Computed values

Ho$_2$Zn$_{17}$ [P6$_3$/mmc]; r²SCAN; density of states at the Fermi energy: 0.23 per eV per atom
Ti9Nb4Al11 [Cmmm]; r²SCAN; density of states at the Fermi energy: 0.52 per eV per atom